Computed values

| Formula | System | Method | Remark | Result |
|---|---|---|---|---|
| a-SiO₂ with a surface OH coverage of 4.1 per nm² | inhibitor layer of trimethoxy(phenyl)silane (bound by SiPh(OMe)3 + H* → SiC8H11O2* + CH4O), lateral cell area: 1.45 nm² | r²SCAN+rVV10 | this method missed its lab check on layers' densities and losses; one patch of a glass that a learned potential made; the slab has a lower form; this layer may not form | saturation coverage (until sites run out or further molecules gain over 0.5 eV less than the first) 2.1 molecules per nm² |
| amorphous HfO2 with 6.7 OH per nm² | inhibitor layer of 1,2-ethanedithiol (bound by ethanedithiol + OH* → C2H5S2* + H2O), 1.19 nm² cell | r²SCAN+rVV10 | this method missed its lab check on layers' densities and losses; one patch of a glass that a learned potential made; the full layer is unfavourable at 200 °C and 100 Pa | saturation coverage (until sites run out or further molecules gain over 0.7 eV less than the first) 3.3 molecules per nm² |